PBE0@PBE run on HfZrO4 (Pmmn), (010) surface, 5.4 Å film finished: computed energy gap = 5.04 eV
rev-vdW-DF2 run on Pt2Se3Te3Zr (Cm), In replacing Pt (6-fold site), 16.7% In doping finished: mean density of states in a window of roughly ±0.4 eV centred on E_F = 0.321 states/eV per atom
LDA run on N8Si3Zr3 (R3), neutral Cu interstitial, 28-atom host supercell, chemical potentials taken from the elemental phases (remark: doubtful: it includes the strain energy of another functional's geometry) finished: defect formation energy = 2.82 eV
SCAN run on PtSiZr (F-43m) finished: computed max. energy gap near E_F = 1.665 eV, computed HOMO-LUMO gap = 1.665 eV
vdW-DF2 run on IrO2 (Pa-3), (110) face, film thickness 3.4 Å finished: work function Φ = 4.97 eV
PET-OMat-S (machine-learned potential) run on C6HfN2Zr7 (C2/m) finished: cell volume per atom = 12.8 A^3/atom
PBEsol run on AlGa3N4 (P3m1), (11-20) face, film thickness 6.4 Å finished: ionization potential = 5.85 eV
PBE run on AsNbO10Ta2 (Amm2) finished: cell volume per atom = 16.4 A^3/atom
PBEsol+D3 run on AlAs3GaIn (Imm2) finished: directionally averaged hole effective mass (harmonic mean) = 0.090 m0
PBE run on MgO (Fm-3m), neutral O interstitial, Mg-rich case, periodic cell with 54 atoms finished: defect formation energy = 8.06 eV
PBEsol run on NiPd (R-3m), (11-20) face, film thickness 5.4 Å (remark: doubtful: it includes the strain energy of another functional's geometry) finished: surface energy per unit area = 2.30 J m-2
PET-OMAD-S (machine-learned potential) run on GaBSb2 (R3m), (11-20) surface, 6.0 Å film finished: surface energy per unit area = 0.47 J m-2